First-principles data

We ran r²SCAN on Al4 Mg5 Zn4 in I4/m, #87 and found that its λ at the reflectance dip is 620 nm and its dip reflectance is 79 %.